Calculated properties

## BaPtPdAl2 in Cmme
v2-sregTM results
average DOS within approximately ±0.2 eV of the Fermi level: 0.628 states/eV per atom